Calculated properties

wurtzite GaN in P63mc, Al on Ga's site next to Mg on Ga's site, charge 0, spin 1/2, about C1 symmetry, nucleus: Ga with 4 N at 1.91 to 1.96 Å, 1.91 Å from the atom with the most spin, the lower in isotropic coupling's size of 2 such
functional: DD-PBE0 on HSE06 geometries
remark: may not be the lowest state of this charge; not fully relaxed; the cell is far too small for this state; the isotropic part lacks core polarization
⁶⁹Ga isotropic hyperfine coupling: -29.9 MHz
Ga-69 dipolar hyperfine constant A$_{dip}$ (A∥ = A$_{iso}$ + 2A_dip): 1.10 MHz